Calculated properties

We ran DFT-r2SCAN on scheelite-type BaWO4 (space group I4_1/a, #88) (sheared by +2.25% between the [001] and [110] axes) and found that its calculated band gap is 5.14 eV.
When triclinic MgCdCoAs2O8 (space group P1, #1) (+1.6% (001) biaxial strain) is calculated with DFT-HSE06, the calculated band gap is 3.33 eV.
When tetragonal FePd2Zn (space group I4/mmm, #139) (all spins aligned parallel) is calculated with DFT-HSE06, the calculated band gap is 0.00 eV.
We ran DFT-HSE06 on monoclinic PdPtOCl2 (space group C2/c, #15) and found that its calculated band gap is 2.28 eV.
We ran DFT-HSE06 on monoclinic Cs2TiF2Cl4 (space group C2/m, #12) and found that its calculated band gap is 3.57 eV.
When orthorhombic PtNi5Si6 (space group Pmm2, #25) is calculated with WC, the calculated band gap is 0.00 eV.
When monoclinic C14H8N2 (space group P2_1, #4) (at p = 3 GPa) is calculated with HSE06+D3(BJ) (remark: doubtful: the cell isn't fully relaxed), the calculated band gap is 3.00 eV.
We ran DFT (LDA) on monoclinic ferrocene (C10H10Fe) (at p = 4 GPa) and found that its calculated band gap is 2.56 eV.